outward diffusion of P at the Si-terminated C49-TiSi2(021) surface, axes a < c < b, 1.2 P atoms/nm², from its most stable site up to 2.37 Å deep to that on the surface by r²SCAN+rVV10 on rescaled rev-vdW-DF2 geometries (remark: not checked against measurements; the real surface would probably be partly covered by its own adatoms; a host atom moved far off its site; metastable, as a structure with a displaced host atom lies over 1 eV lower; the saddle leads to a state with a displaced host atom; not the effective barrier, as the route passes a lower minimum that would trap the atom) -> energy of the saddle point relative to the starting site (without zero-point energy) 0.00 eV
inward hopping of H atoms at the stepped (10-15) facet of Ru, 1.0 × 10¹⁴ H atoms/cm², migration from the most favorable site no deeper than 2.15 Å to the most favorable one 2.15–4.3 Å deep by r²SCAN+rVV10 on rescaled rev-vdW-DF2 geometries (remark: not checked against measurements; not the effective barrier, as the route passes a lower minimum that would trap the atom) -> energy of the saddle point relative to the starting site (without zero-point energy) 0.56 eV